Computed values

Formula  Theory  Remark  Shift in threshold voltage [V]  Change in thickness on adding the layer [Å]  Excess energy per cation over the crystalline oxide [eV]
amorphous SiO₂/largely crystalline HfO₂ with a mixed oxide layer of 50% La and 50% Lu  r2SCAN  a learned potential made the glass  -0.413  2.692  -0.187